First-principles data

## bare TiN(100), bis(ethylcyclopentadienyl)ruthenium adsorbed on a full inhibitor layer of butylsilane (bound by SiH3(nBu) → SiC4H11* + ½ H2; 5.6 per nm²), less one molecule per cell,, 1.78 nm² cell, gas at 10 Pa
transition-state theory on rev-vdW-DF2//r2SCAN+rVV10 results
remark: not checked against measurements; with estimated vibrations
log10 of the equilibrium fractional coverage by the intact molecule, ignoring reactions (250 °C): -9.8